DFT results

Q: What does r2SCAN+rVV10 and HSE06 give for C$_{18}$H$_{32}$MnN$_{2}$O$_{8}$P$_{2}$ [P$\bar{1}$]?
A: The strongest infrared line wavenumber is 2735 cm^-1, the IR intensity of the most intense mode is 7499 km/mol, the total integrated IR intensity is 23448 km/mol and the highest LO frequency of the IR-active modes is 3532 cm^-1.